Task: estimate the r2SCANh result for DyO(NO3) in Aem2 (remark: without LO-TO splitting).
Answer: highest zone-center phonon 1701 cm-1

Task: estimate the DFT-r2SCAN result for rhombohedral ZrFeF6 in R-3.
Answer: magnetic moment 0.00 μB/atom

Task: estimate the r2SCAN+rVV10 result for monoclinic GaBiSe3 in P21/m.
Answer: density 5.90 g/cm³, energy above competing phases 52 meV/atom and cohesive energy 3.25 eV/atom

Q: What does DFT-r2SCAN give for the (10-10) surface of hexagonal PbTb2N in P63/mmc?
A: The surface energy is 1.02 J/m2.

Task: estimate the DFT-r2SCAN result for Ti3Mo3B4 in Amm2.
Answer: depth of absorption at 30.4 nm by TDDFT 7.5 nm, depth of absorption at 58.4 nm by TDDFT 7.5 nm, reflectance at 30.4 nm by TDDFT 2.48 % and reflectance at 58.4 nm by TDDFT 33.6 %

Task: estimate the DFT-r2SCAN result for orthorhombic ordered Sc3.5In1.5N in Cmmm (remark: without scattering by electrons; metallic, and in good metals electrons carry most of the heat; the lattice part leaves out scattering by electrons, so may be too high).
Answer: lattice thermal conductivity along a at 300 K by the Boltzmann equation in r2SCAN 8.50 W/(m K), lattice thermal conductivity along b at 300 K by the Boltzmann equation in r2SCAN 4.28 W/(m K), lattice thermal conductivity along c at 300 K by the Boltzmann equation in r2SCAN 8.60 W/(m K), mean lattice thermal conductivity with one isotope of each element at 300 K by the Boltzmann equation in r2SCAN 7.14 W/(m K) and lattice thermal conductivity in its best direction at 300 K by the Boltzmann equation in r2SCAN 8.60 W/(m K)

Q: What does DFT-r2SCAN give for monoclinic Cd7Pt4Sr3 in C2/m?
A: The magnetic moment is 0.00 μB/atom.

Task: estimate the DFT-HSE06 result for monoclinic Zn2HgTe3 in Cc.
Answer: calculated least direct gap 1.37 eV